Computed values

r²SCAN+rVV10 gives the reaction Hf(NEtMe)4 → C12H31HfN4* + H* (by C-H scission; Hf(NEtMe)4 = tetrakis(ethylmethylamido)hafnium) at a full inhibitor layer of butanethiol (bound by BuSH → C4H9S* + ½ H2; 5.7 per nm²), less one molecule per cell, on bare (0001) face of ruthenium (lateral cell area: 1.57 nm²) a Bader charge of the reacting Ru atom at the transition state of 0.10 e, a Bader charge of the reacting C atom at the transition state of -0.17 e and a Bader charge of the reacting H atom at the transition state of -0.06 e.
r²SCAN ΔSCF on r²SCAN+rVV10 geometries gives a surface Si atom (bonded to 3 Si, and to Ga of the adsorbate; 0.1 Å below the adsorbate-free surface's top heavy atom) beside intact adsorbed GaMe3 on adsorbate-free Si(100) with buckled Si-Si dimers in a p(2×2) arrangement (at a coverage of 0.85/nm²) (remark: its lab check passed, but had no case like this; at best metastable, as a reacted form is lower) a core-level Si 2p3/2 binding energy (from the vacuum level of the adsorbate-free surface, calibrated to one measured line) of 103.64 eV, a core-level Si 2p3/2 binding-energy shift (relative to the substrate's own line) of -0.61 eV, an initial-state part of the Si 2p3/2 shift (relative to the substrate's own line) of -0.55 eV and a final-state (screening) part of the Si 2p3/2 shift (relative to the substrate's own line) of -0.06 eV.
r²SCAN+rVV10 predicts that single V atom on freestanding monolayer 1H-MoS₂ with a top-and-bottom S pair both substituted by O (remark: this method missed its lab check) has an energy relative to the free atom (at the transition state for passing through) of 0.16 eV, an energy relative to bulk V (at the transition state for passing through) of 5.07 eV and an energy relative to an adatom on the pristine sheet (at the transition state for passing through) of 2.60 eV.
LAK ΔSCF on r²SCAN geometries gives a Zn atom (neighbours O at 1.96, 1.97, 1.97 and 1.98 Å; nearest metal In at 2.94 Å; 2.2 Å from the defect) at an O vacancy (charge +2; the missing O was bonded to 2 In and 1 Zn; nearest metals In at 2.1 Å, Zn at 2.2 Å, In at 2.3 Å, Zn at 2.9 Å and In at 2.9 Å) in a-In-Zn-O (cation ratio In:Zn = 1:1) (remark: not checked against measurements; a learned potential made the glass; without the cell's charged background, about 0.2 eV higher per unit of positive charge) a core-level Zn 2p binding-energy shift (relative to its element's mean in the defect-free film) of 0.22 eV.